Computed values

crystal & symmetry & case & functional & transition level above valence band (+1/0) [eV] & transition level below conduction band (+1/0) [eV] \\
\hline
MgZn$_3$O$_4$ & Cm & point defect $\mathrm{Al_{Zn}}$, at (0.75, 0, 0.41), Wyckoff 2a & DD-RSH-CAM & 4.68 & 0.05 \\